Calculated properties

At the DFT (r2SCAN) level, intermetallic Ba2In15Bi2 (space group R-3m) shows a Bi quadrupolar coupling constant C_Q (absolute value) of 487 MHz and a highest zero-field quadrupole resonance frequency of the Bi nuclei of 81.2 MHz.
At the DFT (r2SCAN) level, MnNi5Pt6 (space group Cmmm) shows an occupation n_3d per Mn atom of 5.5, a barycentre of the filled part of the Mn 3d band referenced to the Fermi energy of -2.78 eV, an occupation n_3d per Ni atom of 8.7, a barycentre of the filled part of the Ni 3d band referenced to the Fermi energy of -2.09 eV, an occupation n_5d per Pt atom of 9.0 and a barycentre of the filled part of the Pt 5d band referenced to the Fermi energy of -3.65 eV.
According to r2SCAN+rVV10, Ba2AuGaN (space group P21/m) has a plasma frequency of 2.66 eV, a root-mean-square Fermi velocity of 4.32 ×10⁵ m/s, a figure of merit ρ_0λ of 33.7 ×10⁻¹⁶ Ω m², a lowest free-carrier plasma energy of 1.27 eV, a largest principal value of ω_p of 3.77 eV and a ρ × λ (best axis) of 20.6 ×10⁻¹⁶ Ω m².
At the DFT (r2SCAN) level, titanium vanadium antimonide (TiVSb) (space group I4/mmm) shows a DOS at E_F of 0.62 per eV per atom.